Simulation summary

At the PET-OMAD-S (machine-learned potential) level, Sr2ZnGa3 [Pmm2] shows a volume of 24.9 Å³/atom.

According to DFT (PBEsol), BaCd2C3N6 [No. 12] has a longitudinal speed of sound in a polycrystal of 4.812 km/s, a transverse speed of sound in a polycrystal of 2.106 km/s and an elastic Debye temperature of 288.2 K.

According to DFT (PBEsol), the Au-Li-Zn compound AuLi2Zn [No. 216] has a resistivity at 300 K of 9.2 μΩ cm.

At the r2SCAN+D3(BJ)-ATM level, CsKAg2ZrS4 [No. 3] shows a computed band gap of 2.41 eV.